First-principles data

| Compound | Symmetry | Theory | Result |
|---|---|---|---|
| AlCoIrTi | #47 | GGA-PBEsol | density of states within about 0.2 eV of the Fermi level 0.526 states/eV per atom; mean Fermi velocity 3.050 10⁵ m/s; spin polarisation near the Fermi level 36.48 %; largest spin moment on one atom 0.823 μB; Drude plasma energy (mean over directions) 3.611 eV; resistivity times mean free path, ρλ (mean over directions) 15.13 10⁻¹⁶ Ω m² |
| CoNiSi4 | P4/mmm | GGA-PBEsol | density of states within about 0.2 eV of the Fermi level 0.185 states/eV per atom |